First-principles data

compound & space group & theory & atomic volume [Å3/atom] \\
\hline
HfBaS3 & #167 & HSE06 hybrid DFT & 24.6 \\
ordered SnS0.2Se0.6Te0.2 & #160 & HSE06 hybrid DFT & 28.1 \\
Zn4BeSe4Te & #8 & r²SCANh+SOC & 22.6 \\
LaScSi2 & #38 & PET-OMat-S (machine-learned potential) & 22.4 \\
Hf2CAs & P63/mmc & BEEF-vdW & 16.0 \\
ordered Ge0.75Sn0.25O2 & #47 & r2SCAN meta-GGA & 10.1 \\
BiNaSe2 & #166 & BLYP+U & 29.4 \\
Ta4Cu3AgAl4 & P2/m & MACE-MPA-0 (machine-learned potential) & 14.9 \\